Simulation summary

When Ta7Y3O22 (#150) (ion: Cu, by: interstitial, directions: 1) is calculated with a learned potential (on structures that it relaxed and DFT didn't), the lowest barrier to long-range interstitial Cu migration from a machine-learned interatomic potential is 2.64 eV.
We ran a learned potential (on structures that it relaxed and DFT didn't) on La2Ti2O7 (P21) (ion: Cu, by: interstitial, directions: 1) and found that its lowest barrier to long-range interstitial Cu migration from a machine-learned interatomic potential is 0.39 eV.
We ran a learned potential (on structures that it relaxed and DFT didn't) on IrMnY2O6 (#14) (ion: Cu, by: interstitial, directions: 1) and found that its lowest barrier to long-range interstitial Cu migration from a machine-learned interatomic potential is 1.10 eV.
When HfMgSr2O5 (#46) (ion: Cu, by: interstitial, directions: 1) is calculated with a learned potential (on structures that it relaxed and DFT didn't), the lowest barrier to long-range interstitial Cu migration from a machine-learned interatomic potential is 0.66 eV.
When CdV2O4(OH)2 (Pnma) (ion: Cu, by: interstitial, directions: 1) is calculated with a learned potential (on structures that it relaxed and DFT didn't), the lowest barrier to long-range interstitial Cu migration from a machine-learned interatomic potential is 0.85 eV.
We ran a learned potential (on structures that it relaxed and DFT didn't) on pyrochlore Sc2Si2O7 (#227) (ion: Cu, by: interstitial, directions: 1) and found that its lowest barrier to long-range interstitial Cu migration from a machine-learned interatomic potential is 2.22 eV.
When V5K3O14 (#157) (ion: Cu, by: interstitial, directions: 1) is calculated with a learned potential (on structures that it relaxed and DFT didn't), the lowest barrier to long-range interstitial Cu migration from a machine-learned interatomic potential is 1.19 eV.
When NaBaSnTaO6 (P4/nmm) (ion: Cu, by: interstitial, directions: 1) is calculated with a learned potential (on structures that it relaxed and DFT didn't), the lowest barrier to long-range interstitial Cu migration from a machine-learned interatomic potential is 3.52 eV.
When Rh3NiSbO8 (#166) (ion: Cu, by: interstitial, directions: 1) is calculated with a learned potential (on structures that it relaxed and DFT didn't), the lowest barrier to long-range interstitial Cu migration from a machine-learned interatomic potential is 1.98 eV.
When DyTaO4 (P2/c) (ion: Cu, by: interstitial, directions: 1) is calculated with a learned potential (on structures that it relaxed and DFT didn't), the lowest barrier to long-range interstitial Cu migration from a machine-learned interatomic potential is 0.63 eV.
When Mg5Co2O8 (Immm) (ion: Cu, by: interstitial, directions: 1) is calculated with a learned potential (on structures that it relaxed and DFT didn't), the lowest barrier to long-range interstitial Cu migration from a machine-learned interatomic potential is 6.12 eV.
We ran a learned potential (on structures that it relaxed and DFT didn't) on W2SiO6 (#14) (ion: Cu, by: interstitial, directions: 1) and found that its lowest barrier to long-range interstitial Cu migration from a machine-learned interatomic potential is 1.96 eV.